First-principles data

tetragonal Ag2CaSiTe4 [I-42m, no. 121]; DFT (PBEsol); enthalpy of formation -0.4 eV atom⁻¹
hexagonal NaZnAs [P-6m2, no. 187]; DFT-LDA; enthalpy of formation -0.4 eV atom⁻¹
trigonal Sn2GeSTe2 [P3m1, no. 156]; PET-MAD-S 1.6 (machine-learned potential); enthalpy of formation -0.2 eV atom⁻¹
PbZn3S2Se2 [Cmm2]; r2SCAN+D3(BJ) (remark: doubtful: it includes the strain energy of another functional's geometry); enthalpy of formation -0.7 eV atom⁻¹
tetragonal Ga2AlNSb2 [I-4m2, no. 119]; hybrid DFT (HSE06); enthalpy of formation 0.5 eV atom⁻¹
trigonal In2CF2 [P-3m1, no. 164]; RPA@r2SCAN; enthalpy of formation -0.9 eV atom⁻¹
In3AlSb4 [R3m]; r2SCAN+rVV10 (remark: doubtful: it includes the strain energy of another functional's geometry); enthalpy of formation -0.2 eV atom⁻¹
trigonal Cd2Zn4S3Se3 [P3m1, no. 156]; r2SCAN+SOC; enthalpy of formation -0.8 eV atom⁻¹
CsIn4I5 [I4/m]; DFT (PBEsol); enthalpy of formation -0.8 eV atom⁻¹
MgPt2Ga [I4/mmm]; DFT (r2SCAN); enthalpy of formation -0.8 eV atom⁻¹
monoclinic La2YCuO6 [P2/m, no. 10]; SevenNet-0 (machine-learned potential); enthalpy of formation -2.7 eV atom⁻¹
Ag2InSn3 [Fmm2]; hybrid DFT (HSE06); enthalpy of formation 0.0 eV atom⁻¹
rhombohedral Zn2CdTeO6 [R3, no. 146]; DFT (r2SCAN); enthalpy of formation -1.4 eV atom⁻¹
tetragonal RhCd2 [P4/mmm, no. 123]; DFT (PBEsol); enthalpy of formation -0.1 eV atom⁻¹
orthorhombic In3GaAs2Bi2 [Pmm2, no. 25]; MS-PBEl (remark: doubtful: it includes the strain energy of another functional's geometry); enthalpy of formation -0.1 eV atom⁻¹
cubic MgRuPtAl [F-43m, no. 216]; r2SCAN+SOC (remark: doubtful: it includes the strain energy of another functional's geometry); enthalpy of formation -0.7 eV atom⁻¹
tetragonal ZnRh2NiC [P4/mmm, no. 123]; RPA@r2SCAN; enthalpy of formation -0.1 eV atom⁻¹
orthorhombic Pb2GeSSe2 [Imm2, no. 44]; mBEEF; enthalpy of formation -0.4 eV atom⁻¹
TiMnCoGe [F-43m]; PET-OMat-S (machine-learned potential); enthalpy of formation -0.5 eV atom⁻¹
monoclinic AgHg2InSe3S [Cm, no. 8]; DFT (r2SCAN); enthalpy of formation -0.4 eV atom⁻¹
cubic Nb3Ru [Pm-3n, no. 223]; WC; enthalpy of formation -0.2 eV atom⁻¹
GaAl2PAs2 [Immm]; AM05; enthalpy of formation -0.2 eV atom⁻¹
rhombohedral LaYGeSe [R3m, no. 160]; DFT-LDA; enthalpy of formation -1.5 eV atom⁻¹
rhombohedral MgTiSe3 [R-3, no. 148]; PET-OMat-S (machine-learned potential); enthalpy of formation -1.1 eV atom⁻¹
orthorhombic ZnPbHg2SeTe3 [Pmm2, no. 25]; DFT (r2SCAN); enthalpy of formation -0.3 eV atom⁻¹
monoclinic Y2Ag2TeSSe2 [Cm, no. 8]; MACE-MPA-0 (machine-learned potential); enthalpy of formation -1.2 eV atom⁻¹
trigonal MgPb2SSe2 [P3m1, no. 156]; DFT (r2SCAN); enthalpy of formation -0.9 eV atom⁻¹
wurtzite-derived Mg2SbN3 [Cmc21]; DFT-LDA; enthalpy of formation -0.7 eV atom⁻¹
Ni2Ga2Pb [P-3m1]; hybrid DFT (HSE06); enthalpy of formation -0.1 eV atom⁻¹
tetragonal PdPtNi2Ge2 [P4mm, no. 99]; MS-B86bl (remark: doubtful: it includes the strain energy of another functional's geometry); enthalpy of formation -0.5 eV atom⁻¹
BaCa3Pd [Pm-3m]; hybrid DFT (HSE06) (remark: doubtful: it includes the strain energy of another functional's geometry); enthalpy of formation -0.3 eV atom⁻¹
cubic Zr4Rh4BiSb3 [P-43m, no. 215]; optB88-vdW; enthalpy of formation -0.9 eV atom⁻¹